* cubic Cu in Fm-3m, substitutional-interstitial Al-O pair (Al on the Cu site), 108-site supercell, 1.77 Å apart, sharing no host neighbours, O beside 5 Cu: r2SCAN meta-GGA change in total relaxation volume on association of the two defects -1.0 Å³, maximum host-atom displacement 0.20 Å, QTAIM atomic charge q(Al) 1.96 e, shortest Al-Cu interatomic distance 2.42 Å, offset Δr(Al) from the lattice site 0.24 Å, QTAIM atomic charge q(O) -1.38 e